Calculations on the ligand transfer O* + TiF4 → O-TiF3* + F*, which hands F to a top Al atom (originally bonded to 3 O) on a-Al2O3 surface, no adsorbates (lateral cell area of 1.11 nm²) with r²SCAN+rVV10 (remark: one patch of a glass that a learned potential made) yield a F-Al distance at the transition state (a bond that the reaction forms) of 1.68 Å, a Ti-O distance at the transition state (a bond that the reaction forms) of 1.89 Å, a Ti-F distance at the transition state (a bond that the reaction breaks) of 2.83 Å and a lower bound on the transition state's imaginary frequency of 93 cm-1.